Simulation summary

r2SCAN run on hexagonal CaPdGe [P-62m] finished: bare conduction-electron plasma energy Ep = 4.06 eV, smallest principal Drude plasma energy ħω_p = 3.60 eV, energy of the lowest plasmon mode = 13.47 eV, negative of the ratio of the real to the imaginary part of the permittivity at 633 nm = 0.18, solar absorptance of an opaque sample = 42 %, T_lum (film thickness 10 nm) = 31 %
r2SCAN run on orthorhombic Sr3In2Sn9 [Immm] finished: bare conduction-electron plasma energy Ep = 4.15 eV, smallest principal Drude plasma energy ħω_p = 3.34 eV, energy of the lowest plasmon mode = 11.91 eV, negative of the ratio of the real to the imaginary part of the permittivity at 633 nm = 0.44, solar absorptance of an opaque sample = 30 %, T_lum (film thickness 10 nm) = 16 %
r2SCAN run on tetragonal TaMnRuAl [P4mm] finished: bare conduction-electron plasma energy Ep = 2.62 eV, energy of the lowest plasmon mode = 21.18 eV, solar absorptance of an opaque sample = 45 %, T_lum (film thickness 10 nm) = 20 %, average interband dielectric loss factor ε″ over the 800–2500 nm band = 36
r2SCAN run on tetragonal Y2Pd3CuGe4 [P-4m2] finished: bare conduction-electron plasma energy Ep = 5.28 eV, smallest principal Drude plasma energy ħω_p = 4.83 eV, energy of the lowest plasmon mode = 15.16 eV, negative of the ratio of the real to the imaginary part of the permittivity at 633 nm = 0.62, solar absorptance of an opaque sample = 39 %, T_lum (film thickness 10 nm) = 40 %
r2SCAN run on tetragonal ScZrPd6 [P4/mmm] finished: bare conduction-electron plasma energy Ep = 3.91 eV, smallest principal Drude plasma energy ħω_p = 3.64 eV, energy of the lowest plasmon mode = 9.19 eV, solar absorptance of an opaque sample = 45 %, T_lum (film thickness 10 nm) = 8 %, hyperbolic bandwidth = 0.00 eV
r2SCAN run on tetragonal Sr2Au3ZnIn4 [P-4m2] finished: bare conduction-electron plasma energy Ep = 5.51 eV, smallest principal Drude plasma energy ħω_p = 4.94 eV, energy of the lowest plasmon mode = 10.69 eV, negative of the ratio of the real to the imaginary part of the permittivity at 633 nm = 0.75, solar absorptance of an opaque sample = 32 %, T_lum (film thickness 10 nm) = 31 %
r2SCAN run on tetragonal Sc2MnAg [P4/mmm] finished: bare conduction-electron plasma energy Ep = 4.89 eV, smallest principal Drude plasma energy ħω_p = 4.68 eV, energy of the lowest plasmon mode = 11.98 eV, negative of the ratio of the real to the imaginary part of the permittivity at 633 nm = 0.30, solar absorptance of an opaque sample = 43 %, T_lum (film thickness 10 nm) = 46 %
r2SCAN run on hexagonal TaRhGe [P-6m2] finished: bare conduction-electron plasma energy Ep = 3.07 eV, smallest principal Drude plasma energy ħω_p = 2.73 eV, energy of the lowest plasmon mode = 22.38 eV, solar absorptance of an opaque sample = 44 %, T_lum (film thickness 10 nm) = 17 %, hyperbolic bandwidth = 0.00 eV
r2SCAN run on orthorhombic Pd2AgAu5 [Pbam] finished: bare conduction-electron plasma energy Ep = 6.42 eV, smallest principal Drude plasma energy ħω_p = 6.29 eV, energy of the lowest plasmon mode = 21.52 eV, negative of the ratio of the real to the imaginary part of the permittivity at 633 nm = 0.59, solar absorptance of an opaque sample = 34 %, T_lum (film thickness 10 nm) = 34 %
r2SCAN run on tetragonal YCoRh2B [P4/mmm] finished: bare conduction-electron plasma energy Ep = 2.96 eV, smallest principal Drude plasma energy ħω_p = 2.71 eV, energy of the lowest plasmon mode = 14.10 eV, solar absorptance of an opaque sample = 47 %, T_lum (film thickness 10 nm) = 15 %, hyperbolic bandwidth = 0.00 eV
r2SCAN run on Sc3Ru [Immm] finished: bare conduction-electron plasma energy Ep = 3.56 eV, smallest principal Drude plasma energy ħω_p = 2.87 eV, energy of the lowest plasmon mode = 8.44 eV, solar absorptance of an opaque sample = 47 %, T_lum (film thickness 10 nm) = 25 %, hyperbolic bandwidth = 0.00 eV
r2SCAN run on Y5MgAu4 [P4/mmm] finished: bare conduction-electron plasma energy Ep = 4.48 eV, smallest principal Drude plasma energy ħω_p = 4.07 eV, energy of the lowest plasmon mode = 10.91 eV, negative of the ratio of the real to the imaginary part of the permittivity at 633 nm = 0.44, solar absorptance of an opaque sample = 40 %, T_lum (film thickness 10 nm) = 45 %
r2SCAN run on LaSc4Al5 [P4/mmm] finished: bare conduction-electron plasma energy Ep = 2.94 eV, smallest principal Drude plasma energy ħω_p = 1.70 eV, energy of the lowest plasmon mode = 13.74 eV, negative of the ratio of the real to the imaginary part of the permittivity at 633 nm = 0.09, solar absorptance of an opaque sample = 41 %, T_lum (film thickness 10 nm) = 19 %
r2SCAN+rVV10 run on monoclinic Y4SiAsTe2 [P2/m] finished: bare conduction-electron plasma energy Ep = 3.47 eV, smallest principal Drude plasma energy ħω_p = 3.06 eV, energy of the lowest plasmon mode = 0.98 eV, transparency bandwidth above the plasmon resonance = 0.02 eV, solar absorptance of an opaque sample = 63 %, T_lum (film thickness 10 nm) = 44 %
r2SCAN run on tetragonal HfZrCo4B4 [P4/mmm] finished: bare conduction-electron plasma energy Ep = 5.74 eV, smallest principal Drude plasma energy ħω_p = 4.69 eV, energy of the lowest plasmon mode = 19.94 eV, negative of the ratio of the real to the imaginary part of the permittivity at 633 nm = 0.01, solar absorptance of an opaque sample = 40 %, T_lum (film thickness 10 nm) = 22 %
r2SCAN run on orthorhombic La2IrSi3 [Fmmm] finished: bare conduction-electron plasma energy Ep = 1.95 eV, smallest principal Drude plasma energy ħω_p = 1.75 eV, energy of the lowest plasmon mode = 14.27 eV, solar absorptance of an opaque sample = 52 %, T_lum (film thickness 10 nm) = 25 %, hyperbolic bandwidth = 0.00 eV
r2SCAN run on tetragonal Ti4Nb3Bi [P4/mmm] finished: bare conduction-electron plasma energy Ep = 2.59 eV, smallest principal Drude plasma energy ħω_p = 2.48 eV, energy of the lowest plasmon mode = 18.59 eV, negative of the ratio of the real to the imaginary part of the permittivity at 633 nm = 0.06, solar absorptance of an opaque sample = 40 %, T_lum (film thickness 10 nm) = 21 %
r2SCAN run on hexagonal ScIrSn [P-62m] finished: bare conduction-electron plasma energy Ep = 3.29 eV, smallest principal Drude plasma energy ħω_p = 2.95 eV, energy of the lowest plasmon mode = 1.37 eV, transparency bandwidth above the plasmon resonance = 0.00 eV, solar absorptance of an opaque sample = 52 %, T_lum (film thickness 10 nm) = 23 %
r2SCAN run on Zr2Pd9Au [P4/mmm] finished: bare conduction-electron plasma energy Ep = 3.92 eV, smallest principal Drude plasma energy ħω_p = 2.13 eV, energy of the lowest plasmon mode = 8.98 eV, solar absorptance of an opaque sample = 43 %, T_lum (film thickness 10 nm) = 10 %, hyperbolic bandwidth = 0.00 eV
r2SCAN run on orthorhombic La2In3Sn [Pmm2] finished: bare conduction-electron plasma energy Ep = 3.30 eV, smallest principal Drude plasma energy ħω_p = 2.78 eV, energy of the lowest plasmon mode = 11.95 eV, negative of the ratio of the real to the imaginary part of the permittivity at 633 nm = 0.07, solar absorptance of an opaque sample = 46 %, T_lum (film thickness 10 nm) = 30 %
r2SCAN run on monoclinic Hf3Ni2Si4 [C2/m] finished: bare conduction-electron plasma energy Ep = 2.87 eV, smallest principal Drude plasma energy ħω_p = 2.59 eV, energy of the lowest plasmon mode = 19.26 eV, solar absorptance of an opaque sample = 46 %, T_lum (film thickness 10 nm) = 23 %, hyperbolic bandwidth = 0.00 eV
r2SCAN run on cubic AcTl3 [Pm-3m] finished: bare conduction-electron plasma energy Ep = 5.68 eV, energy of the lowest plasmon mode = 10.71 eV, negative of the ratio of the real to the imaginary part of the permittivity at 633 nm = 1.1, solar absorptance of an opaque sample = 24 %, T_lum (film thickness 10 nm) = 27 %, average interband dielectric loss factor ε″ over the 800–2500 nm band = 49
r2SCAN run on hexagonal NbIrZn [P-62m] finished: bare conduction-electron plasma energy Ep = 3.75 eV, smallest principal Drude plasma energy ħω_p = 3.26 eV, energy of the lowest plasmon mode = 14.40 eV, solar absorptance of an opaque sample = 44 %, T_lum (film thickness 10 nm) = 14 %, hyperbolic bandwidth = 0.00 eV
r2SCAN run on orthorhombic Sc3AsP2 [Pnma] finished: bare conduction-electron plasma energy Ep = 2.57 eV, smallest principal Drude plasma energy ħω_p = 2.52 eV, energy of the lowest plasmon mode = 0.64 eV, transparency bandwidth above the plasmon resonance = 0.00 eV, solar absorptance of an opaque sample = 58 %, T_lum (film thickness 10 nm) = 32 %
r2SCAN run on monoclinic PtZn2Ga8 [C2/m] finished: bare conduction-electron plasma energy Ep = 5.58 eV, smallest principal Drude plasma energy ħω_p = 4.40 eV, energy of the lowest plasmon mode = 14.06 eV, negative of the ratio of the real to the imaginary part of the permittivity at 633 nm = 0.42, solar absorptance of an opaque sample = 28 %, T_lum (film thickness 10 nm) = 13 %
r2SCAN run on trigonal Hf10Ga6N [P-31m] finished: bare conduction-electron plasma energy Ep = 2.55 eV, smallest principal Drude plasma energy ħω_p = 2.13 eV, energy of the lowest plasmon mode = 16.55 eV, solar absorptance of an opaque sample = 49 %, T_lum (film thickness 10 nm) = 27 %, hyperbolic bandwidth = 0.00 eV
r2SCAN run on Hf3RhSi3 [Cmcm] finished: bare conduction-electron plasma energy Ep = 2.79 eV, smallest principal Drude plasma energy ħω_p = 2.13 eV, energy of the lowest plasmon mode = 19.25 eV, solar absorptance of an opaque sample = 45 %, T_lum (film thickness 10 nm) = 26 %, hyperbolic bandwidth = 0.00 eV
r2SCAN run on cubic Zr6Os7Al16 [Fm-3m] finished: bare conduction-electron plasma energy Ep = 2.09 eV, energy of the lowest plasmon mode = 19.25 eV, negative of the ratio of the real to the imaginary part of the permittivity at 633 nm = 0.06, solar absorptance of an opaque sample = 41 %, T_lum (film thickness 10 nm) = 25 %, average interband dielectric loss factor ε″ over the 800–2500 nm band = 51
r2SCAN run on orthorhombic Nb5VMo6 [Immm] finished: bare conduction-electron plasma energy Ep = 7.64 eV, smallest principal Drude plasma energy ħω_p = 7.21 eV, energy of the lowest plasmon mode = 11.10 eV, negative of the ratio of the real to the imaginary part of the permittivity at 633 nm = 0.10, solar absorptance of an opaque sample = 32 %, T_lum (film thickness 10 nm) = 18 %
r2SCAN run on BaPd2InGe [P4/nmm] finished: bare conduction-electron plasma energy Ep = 4.40 eV, smallest principal Drude plasma energy ħω_p = 3.50 eV, energy of the lowest plasmon mode = 11.68 eV, negative of the ratio of the real to the imaginary part of the permittivity at 633 nm = 0.58, solar absorptance of an opaque sample = 36 %, T_lum (film thickness 10 nm) = 42 %
r2SCAN run on cubic MgIn5S8 [F-43m] finished: bare conduction-electron plasma energy Ep = 2.81 eV, energy of the lowest plasmon mode = 1.16 eV, transparency bandwidth above the plasmon resonance = 1.90 eV, solar absorptance of an opaque sample = 74 %, T_lum (film thickness 10 nm) = 92 %, average interband dielectric loss factor ε″ over the 800–2500 nm band = 0.72
r2SCAN run on orthorhombic MgTi [Cmme] finished: bare conduction-electron plasma energy Ep = 3.55 eV, smallest principal Drude plasma energy ħω_p = 2.62 eV, energy of the lowest plasmon mode = 12.45 eV, negative of the ratio of the real to the imaginary part of the permittivity at 633 nm = 0.05, solar absorptance of an opaque sample = 36 %, T_lum (film thickness 10 nm) = 14 %